| Formula | Symmetry | Case | experiment | Functional | Remark | Result |
|---|---|---|---|---|---|---|
| Br3H2IIn2 | P3m1 | - | - | optB88-vdW | - | density of states within about 0.2 eV of the Fermi level 0.351 states/eV per atom |
| C3Sn5 | R3m | - | - | rev-vdW-DF2 | doubtful: it includes the strain energy of another functional's geometry | formation energy 0.60 eV/atom |
| AsNiPd | P-62m | - | - | PET-OMat-S (machine-learned potential) | - | volume 14.1 Å³/atom |
| AlB2LuO6 | R-3 | - | - | MACE-MPA-0 (machine-learned potential) | - | formation energy -3.10 eV/atom |
| GeSiN2O | Cm | +0.5% biaxial strain in the (001) plane | - | PBE0 | - | theoretical band gap 6.08 eV |
| AgCuAl4 | P4/mcc | - | - | LDA | - | density of states within about 0.4 eV of the Fermi level 0.317 states/eV per atom |
| CoFePt4Ta2 | Cmmm | - | - | HSE06 | - | net magnetic moment 0.57 μB/atom |
| L12 FePd3 | Pm-3m | +4.5% equibiaxial strain in (110), other strain components zero | unstrained FePd3 (ordered, Pm-3m): ordered moment 3.1 μB (for Fe) | OFR2 | - | density of states within about 0.2 eV of the Fermi level 0.848 states/eV per atom; mean Fermi velocity 3.114 10⁵ m/s; spin polarisation near the Fermi level -47.71 %; largest spin moment on one atom 3.385 μB; energy relative to the unstrained cell 67.71 meV/atom; mean in-plane stress, positive in tension 15.44 GPa |